Within DFT-r2SCAN, orthorhombic MoNiIr (Imm2, No. 44) is found to have a R at λ = 450 nm of 63 %, a R at λ = 550 nm of 62 %, a R at λ = 633 nm of 64 % and a R at λ = 650 nm of 65 %.
orthorhombic C3H7MgNO7 (P212121, No. 19) was studied in r2SCAN+rVV10, where its VB1–VB2 splitting equals 0.00 eV.
monoclinic Li2PbBiCl8 (P2/m, No. 10) was studied in r2SCAN+rVV10, where its Li–Cl nearest-neighbor distance equals 2.51 angstrom, its Bi–Cl nearest-neighbor distance equals 2.66 angstrom and its Pb–Cl nearest-neighbor distance equals 2.68 angstrom.
Na2PbI4 (Cmmm) was studied in r2SCAN+rVV10, where its C11 equals 24.2 GPa, its C12 equals 6.1 GPa, its C13 equals 11.8 GPa, its C22 equals 29.8 GPa, its C23 equals 6.5 GPa and its C33 equals 28.8 GPa.
Cs2LiSrCl5 (Cmc21) was studied in r2SCAN+rVV10, where its average volume per atom equals 32.3 Å^3/atom.
Within DFT-r2SCAN, CaCd3O4 (Pm-3m) is found to have a Ca–O nearest-neighbor distance of 2.36 angstrom and a Cd–O nearest-neighbor distance of 2.36 angstrom.
Within DFT-r2SCAN, triclinic Ca2AgZnF8 (P-1, No. 2) is found to have a K0 of 68 GPa.
monoclinic MnCrF5 (C2/c, No. 15) was studied in GW (G0W0@r2SCAN), where its theoretical band gap Eg equals 4.48 eV.
orthorhombic CaSnSb (Cmcm, No. 63) was studied in r2SCAN+rVV10, where its average Bader volume per Ca atom equals 14.4 Å^3, its average Bader volume per Sn atom equals 31.5 Å^3 and its average Bader volume per Sb atom equals 36.3 Å^3.
monoclinic K3La2PmTe6 (C2/m, No. 12) was studied in r2SCAN+rVV10 shifted to the HSE06 gap, where its n(589 nm, E ⊥ ab) equals 2.57, its nb(589 nm) equals 2.85 and its refractive index along the a axis at 589 nm equals 2.85.
tetragonal Ti2AuSi2 (P4/mbm, No. 127) was studied in DFT-r2SCAN, where its average interband ε₂ between 800 and 2500 nm equals 30.
Within r2SCAN shifted to the HSE06 gap, potassium nitrate phase IV (Pnma, No. 62) is found to have a photon energy hν at the 1 per micron onset of direct absorption of 5.61 eV, a theoretical absorption onset energy minus bandgap of 0.14 eV, a photon energy hν at the 10 per micron onset of direct absorption of 6.79 eV, a coefficient of direct absorption for 589 nm light of 0.00 per μm and an ideal solar cell efficiency η (thickness L = 0.5 μm, direct absorption) of 0.0 %.